Calculated properties

Q: What does r2SCAN+rVV10 give for Rb3Sc2PuS6 (space group C2/m)?
A: The site-resolved magnetic moment (Pu) is 4.69 μ_B.

Q: What does r2SCAN+U give for trigonal Ba3NiSn2O9 (space group P-3m1)?
A: The site-resolved magnetic moment (Ni) is 1.09 μ_B.

Q: What does r²SCAN give for tetragonal Ta3MoMn2 (space group P4/mmm)?
A: The site-resolved magnetic moment (Mo) is 0.15 μ_B and the site-resolved magnetic moment (Mn) is 0.16 μ_B.

Task: estimate the r2SCAN+rVV10 result for monoclinic C16H8MnN10O4 (space group P21/c).
Answer: site-resolved magnetic moment (Mn) 4.20 μ_B

Q: What does r²SCAN give for tetragonal Sc2Ti2Ge2C (space group I4/mmm)?
A: The site-resolved magnetic moment (Sc) is 0.15 μ_B, the site-resolved magnetic moment (Ti) is 0.35 μ_B, the site-resolved magnetic moment (Ge) is -0.05 μ_B and the site-resolved magnetic moment (C) is -0.07 μ_B.

Task: estimate the r2SCAN+rVV10 result for monoclinic RbCuPuTeSe2 (space group P21/m).
Answer: site-resolved magnetic moment (Cu) -0.05 μ_B, site-resolved magnetic moment (Pu) 4.44 μ_B and site-resolved magnetic moment (Te) -0.05 μ_B

Q: What does r²SCAN give for tetragonal Ti4TaMn5 (space group P4/mmm)?
A: The site-resolved magnetic moment (Ta) is -0.17 μ_B.

Q: What does r²SCAN give for Ni8IrPt2 (space group P-1)?
A: The site-resolved magnetic moment (Ir) is 0.76 μ_B and the site-resolved magnetic moment (Pt) is 0.40 μ_B.

Q: What does r²SCAN give for La8RuAg2C (space group P-1)?
A: The site-resolved magnetic moment (Ru) is -0.04 μ_B.

Q: What does r²SCAN give for tetragonal ScHf2Sn2 (space group P4/mbm)?
A: The site-resolved magnetic moment (Sc) is 0.14 μ_B and the site-resolved magnetic moment (Hf) is 0.11 μ_B.

Q: What does r²SCAN give for triclinic CaCoC (space group P-1)?
A: The site-resolved magnetic moment (Co) is 0.24 μ_B.

Q: What does r2SCAN+U give for rhombohedral Pu2BrF4 (space group R-3m)?
A: The site-resolved magnetic moment (Pu) is 4.85 μ_B.

Q: What does r²SCAN give for cubic Zr2FeIr (space group Fm-3m)?
A: The site-resolved magnetic moment (Zr) is -0.28 μ_B, the site-resolved magnetic moment (Fe) is 1.98 μ_B and the site-resolved magnetic moment (Ir) is 0.20 μ_B.

Task: estimate the r²SCAN result for tetragonal Sc4Mg3Co (space group P4/mmm).
Answer: site-resolved magnetic moment (Co) 1.43 μ_B

Task: estimate the r²SCAN result for cubic CdMnCr4S8 (space group F-43m).
Answer: site-resolved magnetic moment (Mn) -4.14 μ_B and site-resolved magnetic moment (Cr) 2.74 μ_B

Task: estimate the r2SCAN+U result for monoclinic RbLiPuBr5 (space group C2/c).
Answer: site-resolved magnetic moment (Pu) 4.81 μ_B

Q: What does r²SCAN give for CoNi2Cu (space group Pmmm)?
A: The site-resolved magnetic moment (Co) is 2.06 μ_B and the site-resolved magnetic moment (Ni) is 0.69 μ_B.

Task: estimate the r²SCAN result for triclinic Yb2Cu(SO4)2(TeO3)2 (space group P-1).
Answer: site-resolved magnetic moment (Yb) 0.92 μ_B and site-resolved magnetic moment (Cu) 0.71 μ_B

Q: What does r²SCAN give for hexagonal Ti2IrAl3 (space group P63/mmc)?
A: The site-resolved magnetic moment (Ti) is 0.91 μ_B and the site-resolved magnetic moment (Ir) is 0.09 μ_B.

Q: What does r2SCAN+rVV10 give for IrV2Se6 (space group P-1)?
A: The site-resolved magnetic moment (Ir) is -0.07 μ_B.

Q: What does r²SCAN give for cubic Ni2Au (space group Fd-3m)?
A: The site-resolved magnetic moment (Ni) is 0.57 μ_B.

Q: What does r²SCAN give for Fe3Ni2Pd2 (space group Cmmm)?
A: The site-resolved magnetic moment (Ni) is 0.83 μ_B and the site-resolved magnetic moment (Pd) is 0.35 μ_B.

Q: What does r2SCAN+rVV10 give for monoclinic Cs2PuSe3 (space group C2/c)?
A: The site-resolved magnetic moment (Pu) is 4.09 μ_B.

Q: What does r²SCAN give for tetragonal Ca3Y (space group P4/nmm)?
A: The site-resolved magnetic moment (Y) is 0.22 μ_B.